Simulation summary

crystal, space group, functional, remark, result
rutile RuO₂(100)/C49 ZrSi₂(001) interface, -, r²SCAN+rVV10, -, W_sep 3.66 J m⁻²; smallest cross-interface atomic separation 1.66 Å; contact potential 1.31 eV
cubic ScPt₃(110)/orthorhombic GeSe(001) interface, -, r²SCAN+rVV10, this method failed a lab check: work of separation, W_sep 2.87 J m⁻²
lead yttrium tantalum oxide (PbYTaO₆), "C2/c, #15", r2SCAN meta-GGA, -, crystal density 8.13 g/cm³; cohesive energy of the solid 6.15 eV atom⁻¹
Fm-3m LiF(100) on Fddd Ag2SO4(011), -, r²SCAN+rVV10, -, W_sep 0.452 J m⁻²; smallest cross-interface atomic separation 2.09 Å; interface dipole Δ -0.429 eV
film of cubic NaCl(100) on monoclinic Y₂Si₂O₇(110), -, r²SCAN+rVV10 with HSE06 band edges, -, valence band offset ΔEv (positive if lower in Y₂Si₂O₇) -0.307 eV; conduction band offset ΔEc (positive if lower in Y₂Si₂O₇) -0.239 eV
Pnma YScO3(110) on R-3 La4Ti3O12(0001), -, r²SCAN+rVV10, -, W_sep 2.01 J m⁻²; smallest cross-interface atomic separation 2.26 Å; interface dipole Δ 0.603 eV
GaN–BeHfO₃ interface, -, r²SCAN with hybrid band edges, a learned potential made the glass, valence band offset ΔEv (positive if lower in BeHfO₃) 1.18 eV
ErOsIr, Imma, r2SCAN meta-GGA, -, cell volume per atom 17.6 Å³ per atom
phosphorene/MoTeS van der Waals heterostructure, -, HSE06 with r²SCAN's spin-orbit shift, -, calculated Eg(MoTeS) 1.49 eV; calculated Eg(phosphorene) 1.55 eV
bcc Mo(110)/rhombohedral MgCN₂(011̄2) interface, -, r²SCAN+rVV10, this method failed a lab check: work of separation, W_sep 1.18 J m⁻²
P63/mmc Zn(0001) on Fm-3m HgPo(100), -, r²SCAN+rVV10, -, W_sep 0.793 J m⁻²; smallest cross-interface atomic separation 3.02 Å; contact potential -0.896 eV
"In₀.₁₈₇₅Ga₀.₈₁₂₅As₀.₃₁₂₅Sb₀.₆₈₇₅/GaSb interface, coherently strained to (001)-oriented InAs", -, HSE06 + SOC, -, conduction band offset ΔEc (positive if lower in In₀.₁₈₇₅Ga₀.₈₁₂₅As₀.₃₁₂₅Sb₀.₆₈₇₅) 0.363 eV; valence band offset ΔEv (positive if lower in GaSb) -0.0927 eV; calculated Eg(In₀.₁₈₇₅Ga₀.₈₁₂₅As₀.₃₁₂₅Sb₀.₆₈₇₅) 0.340 eV; calculated Eg(GaSb) 0.610 eV
cubic TiC(100)/cubic TiN(100) interface, -, r²SCAN+rVV10, -, W_sep 4.03 J m⁻²; smallest cross-interface atomic separation 2.10 Å; contact potential 1.72 eV
film of cubic CuCl(110) on cubic GaP(110), -, r²SCAN+rVV10 with HSE06 band edges, -, valence band offset ΔEv (positive if lower in GaP) -0.216 eV; conduction band offset ΔEc (positive if lower in GaP) -0.0646 eV
fcc Cu(100)/cubic SrO(100) interface, -, r²SCAN+rVV10, -, smallest cross-interface atomic separation 2.25 Å; interface dipole Δ 2.95 eV
Sr on top of Si(110), -, r2SCAN meta-GGA, -, interfacial energy -0.309 J m⁻²
α2-Ti₃Al(202̄1)/cubic Li₃Sb(110) interface, -, r²SCAN+rVV10, -, smallest cross-interface atomic separation 2.66 Å; interface dipole Δ 0.657 eV
"In₀.₁₈₇₅Ga₀.₈₁₂₅As₀.₃₁₂₅Sb₀.₆₈₇₅/In₀.₄₃₇₅Al₀.₅₆₂₅As₀.₆₂₅Sb₀.₃₇₅ interface, coherently strained to (001)-oriented InAs", -, HSE06 + SOC, -, conduction band offset ΔEc (positive if lower in In₀.₁₈₇₅Ga₀.₈₁₂₅As₀.₃₁₂₅Sb₀.₆₈₇₅) 0.297 eV; valence band offset ΔEv (positive if lower in In₀.₄₃₇₅Al₀.₅₆₂₅As₀.₆₂₅Sb₀.₃₇₅) 0.418 eV; calculated Eg(In₀.₁₈₇₅Ga₀.₈₁₂₅As₀.₃₁₂₅Sb₀.₆₈₇₅) 0.340 eV; calculated Eg(In₀.₄₃₇₅Al₀.₅₆₂₅As₀.₆₂₅Sb₀.₃₇₅) 1.06 eV
film of cubic GaSb(110) on orthorhombic SrGd₂O₄(001), -, r²SCAN+rVV10 with HSE06 band edges, 4f levels left out, valence band offset ΔEv (positive if lower in SrGd₂O₄) 2.95 eV; conduction band offset ΔEc (positive if lower in SrGd₂O₄) -1.53 eV
P21/m MoTe2(001) on R-3m BaTiF6(11-20), -, r²SCAN+rVV10, this method failed a lab check: work of separation, W_sep 0.205 J m⁻²
cubic SrS(100)/cubic PbSe(100) interface, -, r²SCAN+rVV10, -, W_sep 0.898 J m⁻²; smallest cross-interface atomic separation 3.04 Å; interface dipole Δ -1.02 eV
film of cubic Si(110) on cubic SiC₂N₄(110), -, r²SCAN+rVV10 with HSE06 band edges, -, valence band offset ΔEv (positive if lower in SiC₂N₄) 2.30 eV; conduction band offset ΔEc (positive if lower in SiC₂N₄) -2.15 eV
TiNiAl intermetallic, "Cmcm, #63", r2SCAN meta-GGA, -, bulk modulus B0 149 GPa
hexagonal MgB₂(101̄1)/α-MoB(001) interface, -, r²SCAN+rVV10, -, W_sep 3.74 J m⁻²; smallest cross-interface atomic separation 1.76 Å; contact potential -1.10 eV